{"formula": "Sr₃RbAsI₄", "sg": "P2₁/m", "case": "Te substituting for I", "xc": "r2SCAN, against HSE06's band edges", "acceptor CTL w.r.t. VBM [eV]": 0.73, "deepest defect transition level, from the nearer of the VBM and CBM [eV]": 0.73, "photon energy ħω_max at the maximum of the defect emission band [eV]": 1.29, "defect capture barrier Eb (classical) [eV]": 0.75}
{"formula": "HfNa₂GeO₅", "sg": "Cmc2₁", "case": "Na vacancy defect", "xc": "r2SCAN+rVV10, against HSE06's band edges", "acceptor CTL w.r.t. VBM [eV]": 1.29, "deepest defect transition level, from the nearer of the VBM and CBM [eV]": 1.29}
{"formula": "ScZnKSeS₂", "sg": "Cmc2₁", "case": "P substituting for S", "xc": "r2SCAN, against HSE06's band edges", "acceptor CTL w.r.t. VBM [eV]": 0.71, "deepest defect transition level, from the nearer of the VBM and CBM [eV]": 0.71, "photon energy ħω_max at the maximum of the defect emission band [eV]": 1.60, "defect capture barrier Eb (classical) [eV]": 1.15}
{"formula": "AlCuSi₂N₄", "sg": "Pc", "case": "Ni substituting for Si", "xc": "r2SCAN, against HSE06's band edges", "acceptor CTL w.r.t. VBM [eV]": 1.26, "depth of the deepest energy level introduced by nickel [eV]": 1.43}
{"formula": "CdCs₂Te₂", "sg": "Ibam", "case": "Li substituting for Cd", "xc": "r2SCAN+rVV10, against HSE06's band edges", "acceptor CTL w.r.t. VBM [eV]": 0.79, "deepest defect transition level, from the nearer of the VBM and CBM [eV]": 0.79}
{"formula": "Al₂TlKAs₄S₁₀", "sg": "P1", "case": "Ge substituting for As", "xc": "r2SCAN, against HSE06's band edges", "acceptor CTL w.r.t. VBM [eV]": 1.27, "deepest defect transition level, from the nearer of the VBM and CBM [eV]": 1.27}
{"formula": "Be₂SiS₂Br₄", "sg": "Ibam", "case": "Al substituting for Si", "xc": "r2SCAN+rVV10, against HSE06's band edges", "remark": "relaxed again to a volume 9% smaller than its try's", "acceptor CTL w.r.t. VBM [eV]": 1.37, "deepest defect transition level, from the nearer of the VBM and CBM [eV]": 1.37, "peak position of the acceptor luminescence band [eV]": 2.98, "defect capture barrier Eb (classical) [eV]": 9.54}
{"formula": "GaWO4F", "sg": "C2/c", "case": "interstitial H", "xc": "r2SCAN, against HSE06's band edges", "acceptor CTL w.r.t. VBM [eV]": 4.62, "formation energy of interstitial H⁺ with the Fermi level at the valence band maximum (H₂ gas reference) [eV]": -2.62}
{"formula": "CdMg₃Se₄", "sg": "I-42m", "case": "Li substituting for Mg", "xc": "r2SCAN+rVV10, against HSE06's band edges", "acceptor CTL w.r.t. VBM [eV]": 0.91, "deepest defect transition level, from the nearer of the VBM and CBM [eV]": 0.91}
{"formula": "WSr₂O₅", "sg": "P2₁/c", "case": "N substituting for O", "xc": "r2SCAN, against HSE06's band edges", "acceptor CTL w.r.t. VBM [eV]": 1.18, "depth of the deepest energy level introduced by nitrogen [eV]": 1.18}
{"formula": "Mg2Hg2OF6", "sg": "Fd-3m", "case": "Li on Mg's site", "xc": "r2SCAN, against HSE06's band edges", "acceptor CTL w.r.t. VBM [eV]": 1.09, "deepest defect transition level, from the nearer of the VBM and CBM [eV]": 1.09}
{"formula": "TiZnCuKS₄", "sg": "Ama2", "case": "P substituting for S", "xc": "r2SCAN, against HSE06's band edges", "acceptor CTL w.r.t. VBM [eV]": 0.80, "deepest defect transition level, from the nearer of the VBM and CBM [eV]": 0.80, "peak position of the acceptor luminescence band [eV]": 1.70, "defect capture barrier Eb (classical) [eV]": 1.96}
{"formula": "HfMgO₃", "sg": "R-3", "case": "interstitial Cl atom", "xc": "r2SCAN, against HSE06's band edges", "acceptor CTL w.r.t. VBM [eV]": 2.82}
{"formula": "PbRaS₂", "sg": "P2₁/c", "case": "Tl substituting for Pb", "xc": "r2SCAN, against HSE06's band edges", "acceptor CTL w.r.t. VBM [eV]": 0.77, "deepest defect transition level, from the nearer of the VBM and CBM [eV]": 0.77, "peak position of the acceptor luminescence band [eV]": 0.95, "defect capture barrier Eb (classical) [eV]": 0.31}
{"formula": "Nb₂BaO₄", "sg": "Pbcm", "case": "interstitial H atom", "xc": "a hydrogen-like model (on r2SCAN's band mass)", "remark": "a hydrogen-like estimate", "acceptor CTL w.r.t. VBM [eV]": 0.04, "deepest defect transition level, from the nearer of the VBM and CBM [eV]": 0.04}
{"formula": "Sr3SnTe4", "sg": "Cmmm", "case": "Na on Sr's site", "xc": "r2SCAN, against HSE06's band edges", "acceptor CTL w.r.t. VBM [eV]": 0.28, "deepest defect transition level, from the nearer of the VBM and CBM [eV]": 0.28, "peak position of the acceptor luminescence band [eV]": 1.76, "defect capture barrier Eb (classical) [eV]": 2.41}
{"formula": "Be3Se2S", "sg": "Cmc21", "case": "As on Se's site", "xc": "r2SCAN+rVV10, against HSE06's band edges", "acceptor CTL w.r.t. VBM [eV]": 1.13, "deepest defect transition level, from the nearer of the VBM and CBM [eV]": 1.13, "peak position of the acceptor luminescence band [eV]": 2.64, "defect capture barrier Eb (classical) [eV]": 3.85}
{"formula": "Ga₂ZnCuSi₃BN₈", "sg": "Pc", "case": "Fe substituting for Ga", "xc": "r2SCAN, against HSE06's band edges", "acceptor CTL w.r.t. VBM [eV]": 1.87, "deepest defect transition level, from the nearer of the VBM and CBM [eV]": 1.70}
{"formula": "InOCl", "sg": "Pmmn", "case": "Zn substituting for In", "xc": "r2SCAN+rVV10, against HSE06's band edges", "acceptor CTL w.r.t. VBM [eV]": 1.41}
{"formula": "ScCu₂YSe₄", "sg": "P3m1", "case": "Cu vacancy defect", "xc": "a hydrogen-like model (on r2SCAN's band mass)", "remark": "a hydrogen-like estimate", "acceptor CTL w.r.t. VBM [eV]": 0.02, "deepest defect transition level, from the nearer of the VBM and CBM [eV]": 0.02}
{"formula": "Ca2AsI", "sg": "R-3m", "case": "Na on Ca's site", "xc": "r2SCAN+rVV10, against HSE06's band edges", "acceptor CTL w.r.t. VBM [eV]": 0.56, "deepest defect transition level, from the nearer of the VBM and CBM [eV]": 0.56}